Simulation summary

[r²SCAN] YZnB5O10 (P21/c): average atomic basin volume of yttrium from Bader analysis = 12.2 Å3, average atomic basin volume of zinc from Bader analysis = 9.3 Å3, average atomic basin volume of boron from Bader analysis = 1.3 Å3, average atomic basin volume of oxygen from Bader analysis = 12.4 Å3
[r²SCAN] Cu2GeS3 (P31m): average atomic basin volume of copper from Bader analysis = 13.5 Å3, average atomic basin volume of germanium from Bader analysis = 14.7 Å3, average atomic basin volume of sulfur from Bader analysis = 23.1 Å3
[r²SCAN] Ge3O4 (P42/mbc): average atomic basin volume of germanium from Bader analysis = 13.9 Å3, average atomic basin volume of oxygen from Bader analysis = 12.4 Å3
[r²SCAN] HfRh2Sn2 (Pmmn): average atomic basin volume of hafnium from Bader analysis = 14.0 Å3, average atomic basin volume of rhodium from Bader analysis = 20.5 Å3, average atomic basin volume of tin from Bader analysis = 21.0 Å3
[r²SCAN] MnPt15In4 (P4/mmm): average atomic basin volume of manganese from Bader analysis = 9.7 Å3, average atomic basin volume of platinum from Bader analysis = 17.2 Å3, average atomic basin volume of indium from Bader analysis = 12.7 Å3
[r²SCAN] Zr5Ru6In (Immm): average atomic basin volume of zirconium from Bader analysis = 12.8 Å3, average atomic basin volume of ruthenium from Bader analysis = 20.8 Å3, average atomic basin volume of indium from Bader analysis = 16.6 Å3
[r²SCAN] Sc2Ru2C3 (C2/m): average atomic basin volume of scandium from Bader analysis = 10.2 Å3, average atomic basin volume of ruthenium from Bader analysis = 16.6 Å3, average atomic basin volume of carbon from Bader analysis = 11.4 Å3
[r²SCAN+rVV10] NaZn2(SO3)2(OH)·H2O (P-1): average atomic basin volume of sodium from Bader analysis = 8.9 Å3, average atomic basin volume of zinc from Bader analysis = 8.9 Å3, average atomic basin volume of hydrogen from Bader analysis = 1.7 Å3, average atomic basin volume of sulfur from Bader analysis = 13.7 Å3, average atomic basin volume of oxygen from Bader analysis = 14.3 Å3
[r²SCAN] Sc2Pd5Pt (Pbam): average atomic basin volume of scandium from Bader analysis = 9.7 Å3, average atomic basin volume of palladium from Bader analysis = 17.3 Å3, average atomic basin volume of platinum from Bader analysis = 19.7 Å3
[r²SCAN] ordered Pt3In0.75Ga0.25 (P4/mmm): average atomic basin volume of platinum from Bader analysis = 17.1 Å3, average atomic basin volume of indium from Bader analysis = 12.7 Å3, average atomic basin volume of gallium from Bader analysis = 10.3 Å3
[r²SCAN] K2Pd3S4 (Fddd): average atomic basin volume of potassium from Bader analysis = 22.3 Å3, average atomic basin volume of palladium from Bader analysis = 19.6 Å3, average atomic basin volume of sulfur from Bader analysis = 27.1 Å3
[r²SCAN] La6FeGe2S14 (P3): average atomic basin volume of lanthanum from Bader analysis = 20.8 Å3, average atomic basin volume of iron from Bader analysis = 11.5 Å3, average atomic basin volume of germanium from Bader analysis = 12.1 Å3, average atomic basin volume of sulfur from Bader analysis = 27.4 Å3